We ran LDA on the (001) surface of NbNi4P2 (space group P42/mnm) (8.8 Å thick layer) and found that its work function is 5.00 eV. When Ga2SeTe2 (space group Cc) is calculated with r2SCAN, the hole mass (harmonic mean over directions) is 0.441 m_e. When a substitutional barium impurity at the titanium site in ilmenite NiTiO3 (site fraction 1/8) is calculated with RS-DDH (remark: not the ground state; doubtful), the calculated widest gap near the Fermi level is 1.098 eV. We ran r2SCAN on a neutral rhodium antisite on the platinum site (site 5 of 5) in WRhPt14 (space group P4/mmm) (32-atom simulation cell, with respect to the elemental phases) and found that its defect formation energy is -0.03 eV.